formula; symmetry; functional; ΔE_mix vs. F-43m MnIrCoPb and F-43m MnIrCoSi [meV per atom]; Voigt-Reuss-Hill Poisson ratio ν_VRH; polycrystalline longitudinal sound velocity [km/s]; transverse sound velocity vt of the polycrystalline aggregate [km/s]; Debye temperature (elastic) [K]
Mn3Ir3Co3Pb2Si; Imm2; DFT (PBEsol); -7.048; 0.380; 4.423; 1.944; 271.0